Computed values

compound	case	theory	remark	⁶⁷Zn quadrupole coupling C_Q (eQV_zz/h) [MHz]	quadrupolar asymmetry parameter ηQ
amorphous InGaZnO4	Zn atom (bonded to 4 O; to 5 O without the defect; 2.48 Å from the defect) at an O vacancy holding two H (charge +2; as one H on metal and a hydroxyl; the missing O was bonded to 2 In, 1 Ga and 1 Zn; nearest metals Ga at 2.0 Å, In at 2.2 Å, Zn at 2.5 Å, In at 2.5 Å and Zn at 3.2 Å)	r2SCAN meta-GGA	such values missed their lab check; a learned potential made the glass	30.0	0.48